Computed values

monoclinic Pb₃Te₂Br₂ in #12 was studied in MACE-MPA-0 (machine-learned potential), where its cell volume per atom equals 39.9 Å^3/atom. rhombohedral ScSiO in #166 was studied in PBE0-1/3, where its computed lowest direct band-gap energy E_dir equals 2.503 eV and its median optical transition energy equals 5.450 eV. Within WC, NiAs-type molybdenum mononitride (+3.6% [11-20]/[1-100] shear strain) is found to have a computed band gap E_g of 0.00 eV. Experiment gives unstrained MoN (hexagonal, ordered, P63mc) a band gap of 0 eV (a metal, no gap). Within r2SCAN+rVV10, orthorhombic TiNiAl₄ in #22 is found to have a mean density of states in a window of roughly ±0.2 eV centred on E_F of 0.718 states/eV per atom. triclinic Pd₂Si₅GeP₄ in #1 (uniaxially strained by -3% along [010]) was studied in HSE, where its cell volume per atom equals 17.0 Å^3/atom. Within PET-OMat-S (machine-learned potential), monoclinic ordered Hf₀.₅Ti₀.₅Te₂ in #10 (remark: doubtful: it includes the strain energy of another functional's geometry) is found to have an energy difference ΔE with respect to the P2/c phase of 1.06 meV atom⁻¹. Within r²SCAN, cubic ScPd₂Li in #225 (at the lattice parameters of ScPd₂Pb) is found to have a mean nearest-neighbour distance of 2.879 Å and a ⟨d⟩ from the Li site to its 8 NNs of 2.879 Å. hexagonal Hf₂GaN in #194 was studied in GGA-PBEsol (remark: without LO-TO splitting), where its ω_max(Γ) equals 549 1/cm. Within GGA-PBEsol, NiSiP2 in Ima2 is found to have a mean density of states in a window of roughly ±0.4 eV centred on E_F of 0.473 states/eV per atom and a ΔE relative to the P-4m2 configuration of 37.38 meV atom⁻¹. cubic Ni₇Pb in #225 was studied in PET-OMat-S (machine-learned potential), where its formation enthalpy equals 0.17 eV/atom. Within DSH, hexagonal strontium iodide in #194 is found to have a computed band gap E_g of 3.71 eV. Within HSE06+D3, C3H20N4Te10 in Fmm2 is found to have a density ρ of 3.192 g/cm^3, a mean nearest-neighbour distance of 1.438 Å, a length of lattice vector a of 8.866 Å, a lattice parameter b of 22.23 Å, a c lattice constant of 14.66 Å and a first-shell ⟨d⟩ at the Te site of 1.929 Å.